Calculated properties

| Compound | System | Functional | Remark | Change in adsorption energy relative to the clean surface (positive = weaker binding) [eV] |
|---|---|---|---|---|
| atomic H adsorbed on Mo(110) precovered with 1.7 PhMe per nm² | 1.75 nm² cell | r2SCAN+rVV10//rev-vdW-DF2 | the same calculation in rev-vdW-DF2 missed its lab check on clean surfaces; the search may have missed a lower arrangement of the layer; the clean surface's cell may differ in width | 0.00 |
| SiCl4 on iPr-dad-precovered Ni/Si-terminated NiSi(111) (0.6 iPr-dad/nm²) | 1.54 nm² cell, iPr-dad: 1,4-diisopropyl-1,4-diazabutadiene | rev-vdW-DF2 | this method missed its lab check on clean surfaces; the clean surface's cell may differ in width | -0.10 |
| adsorbed SiH3CH3 on the Si-terminated (110) surface of Mo3Si at a preadsorbed Si coverage of 8.9 atoms nm⁻² | 1.35 nm² cell | rev-vdW-DF2 | this method missed its lab check on clean surfaces; it binds differently on the clean surface | 1.04 |
| Cu(hfac)(cod) adsorbed on Al-terminated θ-CuAl2(001) precovered with 21.9 Cu per nm² | 1.83 nm² cell, cod: 1,5-cyclooctadiene, hfac: hexafluoroacetylacetonate | rev-vdW-DF2 | this method missed its lab check on clean surfaces; the surface itself rearranges; the layer rearranges into a lower form than its reference; an adsorbed state may be short-lived; it may split as it lands; a bond is so stretched that an adsorbate may be little more than its pieces; the layer is metastable; the clean surface was searched harder than the layer | 1.04 |
| HCO on Ru(0001) with 1.3 cod nm⁻² preadsorbed | 1.59 nm² cell, cod: 1,5-cyclooctadiene | rev-vdW-DF2 | this method missed its lab check on clean surfaces; an adsorbed state may be short-lived; the clean surface's cell may differ in width | -0.01 |
| Mo(N(CH3)2)4 adsorbed on Si-terminated tetragonal MoSi2(112) precovered with 4.8 I per nm² | 1.65 nm² cell | r2SCAN+rVV10//rev-vdW-DF2 | the same calculation in rev-vdW-DF2 missed its lab check on clean surfaces; includes a transfer of charge that depends on the cell, and is probably overstated; an adsorbed state may be short-lived; it binds differently on the clean surface | 1.50 |
| HCO adsorbed on the (111) surface of Ir precovered with 2.5 Me-amd per nm² | 1.61 nm² cell, Me-amd: N,N'-dimethylacetamidinate | RPBE//rev-vdW-DF2 | the same calculation in rev-vdW-DF2 missed its lab check on clean surfaces; the clean surface's cell may differ in width | 0.04 |
| Si3H8* on Si-terminated C54-TiSi2(111) with 3.7 preadsorbed N(CH3)2* per nm² | 1.36 nm² cell | rev-vdW-DF2 | this method missed its lab check on clean surfaces; an adsorbed state may be short-lived; it may split as it lands; it binds differently on the clean surface | 0.38 |